{"formula": "D019 Mn3Ga", "sg": "P63/mmc", "case": "at 4 GPa", "xc": "PBEsol", "remark": "not the ground state", "magnetization M [Bohr magnetons per atom]": 0.74, "experiment": "Mn3Ga (Ni3Sn type (D0_19), P63/mmc) at ambient pressure: saturation moment per atom = 0.015 μB (0 K, from saturation magnetization)"}
{"formula": "S8TiVZr2", "sg": "P-3m1", "case": "at a pressure of 1 GPa", "xc": "r²SCAN+D3(BJ)", "magnetization M [Bohr magnetons per atom]": 0.08}
{"formula": "B4Fe2Mo", "sg": "Immm", "case": "(001)-plane biaxial strain: +1%", "xc": "PBEsol", "magnetization M [Bohr magnetons per atom]": 0.19}
{"formula": "ClCoF", "sg": "P2_1/m", "case": "magnetic configuration: parallel", "xc": "HSE06", "magnetization M [Bohr magnetons per atom]": 1.00}
{"formula": "Fe2Si", "sg": "P-62m", "case": "at a pressure of 6 GPa", "xc": "r2SCAN", "magnetization M [Bohr magnetons per atom]": 1.49}
{"formula": "Co2GaHf2Pt2Zn", "sg": "P-4m2", "xc": "optB88-vdW", "magnetization M [Bohr magnetons per atom]": 0.26}
{"formula": "Au2MnPt9", "sg": "P4/mmm", "case": "(100)-plane biaxial strain: -0.75%", "xc": "OFR2", "magnetization M [Bohr magnetons per atom]": 0.38}
{"formula": "Br12OsS2", "sg": "C2/m", "case": "at a pressure of 0.5 GPa", "xc": "rVV10", "magnetization M [Bohr magnetons per atom]": 0.13}